r2SCAN on HSE06 geometries predicts that a nearest-neighbor S_C–N_i pair in 4H-SiC (4H polytype, charge 0, spin 1/2, on the hexagonal site of C, about C1 symmetry, nucleus: Si with 4 C at 1.88 to 1.89 Å and 1 Si at 2.63 Å, 2.63 Å from the atom with the most spin) (remark: this charge is never the stable one; the isotropic part lacks core polarization) has an isotropic ²⁹Si hyperfine coupling a of 6.64 MHz and an axial ²⁹Si hyperfine coupling b (A∥ = a + 2b) of -2.28 MHz.